amorphous Ta0.56Ti0.44O2.28 | r2SCAN with HSE06's shift (remark: a learned potential made the glass) | computed E_Tauc 4.272 eV | n(633 nm) 2.222